Calculated properties

DFT (r2SCAN) run on YSc2GaN4 (space group Cmmm, #65), (001) in-plane biaxial strain of -2.4%, no out-of-plane cell relaxation finished: mean distance to the nearest neighbour = 2.207 Å, shortest distance from Ga to its first shell of neighbours = 2.149 Å, longest distance from Ga to its first shell of neighbours = 2.227 Å
DFT (r2SCAN) run on Mg2BeS3 (space group Cc, #9), applied [010]–[001] shear of +3% finished: mean distance to the nearest neighbour = 2.232 Å, shortest distance from S to its first shell of neighbours = 2.118 Å, longest distance from S to its first shell of neighbours = 2.190 Å
DFT-PBEsol run on ZrIrLiAl (space group F-43m, #216), constrained to the ZrIrCuAl lattice finished: mean distance to the nearest neighbour = 2.710 Å, mean distance from the Li site to its 8 nearest neighbours = 2.710 Å
DFT (r2SCAN) run on K2TeBr3Cl3 (space group Cm, #8), constrained to the Rb2TeBr3Cl3 lattice finished: mean distance to the nearest neighbour = 2.755 Å, mean distance from the K site to its 12 nearest neighbours = 3.778 Å
DFT-PBEsol run on BaAl5 (space group P6/mmm, #191), constrained to the BaGa5 lattice finished: mean distance to the nearest neighbour = 2.824 Å, mean distance from the Al site to its first shell of neighbours = 2.847 Å
DFT (r2SCAN) run on In3AlAs4 (space group P-43m), on the lattice of In3AlSb4 finished: mean distance to the nearest neighbour = 2.740 Å, mean distance from the As site to its 4 nearest neighbours = 2.797 Å
DFT (r2SCAN) run on Ta2O5 (space group Cmmm, #65), (010) in-plane biaxial strain of +2.4%, no out-of-plane cell relaxation finished: mean distance to the nearest neighbour = 1.963 Å, shortest distance from Ta to its first shell of neighbours = 1.913 Å, longest distance from Ta to its first shell of neighbours = 2.198 Å
DFT (r2SCAN) run on LaZnGa2 (space group R-3m), on the lattice of LaAuGa2 finished: mean distance to the nearest neighbour = 2.767 Å, mean distance from the Zn site to its 6 nearest neighbours = 2.636 Å
hybrid DFT (HSE06) run on wurtzite CdSe, (10-10) in-plane biaxial strain of +2%, no out-of-plane cell relaxation finished: mean distance to the nearest neighbour = 2.688 Å, shortest distance from Cd to its first shell of neighbours = 2.688 Å, longest distance from Cd to its first shell of neighbours = 2.706 Å
r2SCAN+D3(BJ) run on Sn2S2SeTe (space group P3m1, #156), uniaxial [1-100] strain of +1%, laterally clamped finished: mean distance to the nearest neighbour = 2.678 Å, shortest distance from Sn to its first shell of neighbours = 2.615 Å, longest distance from Sn to its first shell of neighbours = 2.895 Å
hybrid DFT (HSE06) run on Mg8SeSTe6 (space group Pm, #6), uniaxial [010] strain of +2%, laterally clamped finished: mean distance to the nearest neighbour = 2.645 Å, shortest distance from Se to its first shell of neighbours = 2.599 Å, longest distance from Se to its first shell of neighbours = 2.608 Å
DFT (r2SCAN) run on InGaPSb (space group P3m1), on the lattice of InGaAsSb finished: mean distance to the nearest neighbour = 2.613 Å, mean distance from the P site to its 4 nearest neighbours = 2.584 Å
hybrid DFT (HSE06) run on MgCd4Te5 (space group I-4m2), -3% biaxial strain in the (001) plane, other dimensions held finished: mean distance to the nearest neighbour = 2.772 Å, shortest distance from Te to its first shell of neighbours = 2.741 Å, longest distance from Te to its first shell of neighbours = 2.789 Å
DFT (r2SCAN) run on In4AlAs4Sb (space group R3m, #160), applied [1-100]–[11-20] shear of +2.25% finished: mean distance to the nearest neighbour = 2.606 Å, shortest distance from In to its first shell of neighbours = 2.641 Å, longest distance from In to its first shell of neighbours = 2.834 Å
DFT (r2SCAN) run on V6C3N (space group R3, #146), constrained to the Ta6C3N lattice finished: mean distance to the nearest neighbour = 2.142 Å, mean distance from the V site to its 4 nearest neighbours = 2.179 Å
DFT (r2SCAN) run on Ca3Ta2O8 (space group C2/m, #12), constrained to the Ca3V2O8 lattice finished: mean distance to the nearest neighbour = 1.918 Å, mean distance from the Ta site to its 4 nearest neighbours = 1.824 Å
DFT (r2SCAN) run on CdIr2Sn2 (space group P-3m1, #164), (0001) in-plane biaxial strain of +3%, no out-of-plane cell relaxation finished: mean distance to the nearest neighbour = 2.718 Å, shortest distance from Ir to its first shell of neighbours = 2.681 Å, longest distance from Ir to its first shell of neighbours = 2.862 Å
DFT (r2SCAN) run on YZnSn2 (space group P4/nmm, #129), (001) in-plane biaxial strain of +1%, no out-of-plane cell relaxation finished: mean distance to the nearest neighbour = 2.968 Å, shortest distance from Sn to its first shell of neighbours = 2.798 Å, longest distance from Sn to its first shell of neighbours = 3.315 Å
DFT (r2SCAN) run on RbKSeS (space group P3m1), on the lattice of CsKSeS finished: mean distance to the nearest neighbour = 2.859 Å, mean distance from the Rb site to its 6 nearest neighbours = 3.656 Å
DFT (r2SCAN) run on MgScAuCu (space group F-43m, #216), constrained to the MgScIrCu lattice finished: mean distance to the nearest neighbour = 2.740 Å, mean distance from the Au site to its 8 nearest neighbours = 2.740 Å
DFT (r2SCAN) run on HfPd3Zn2 (space group P4/mmm, #123), constrained to the NbPd3Zn2 lattice finished: mean distance to the nearest neighbour = 2.662 Å, mean distance from the Hf site to its 12 nearest neighbours = 2.860 Å
DFT (r2SCAN) run on YPt2Cu (space group P4/mmm, #123), constrained to the YPt2Pd lattice finished: mean distance to the nearest neighbour = 2.875 Å, mean distance from the Cu site to its 12 nearest neighbours = 2.897 Å
DFT (r2SCAN) run on In5N2PAs2 (space group R3m, #160), (0001) in-plane biaxial strain of +2.4%, no out-of-plane cell relaxation finished: mean distance to the nearest neighbour = 2.391 Å, shortest distance from As to its first shell of neighbours = 2.578 Å, longest distance from As to its first shell of neighbours = 2.681 Å
r2SCAN+rVV10 run on Ti2S2SeTe (space group P3m1, #156), constrained to the Zr2S2SeTe lattice finished: mean distance to the nearest neighbour = 2.578 Å, mean distance from the Ti site to its 6 nearest neighbours = 2.601 Å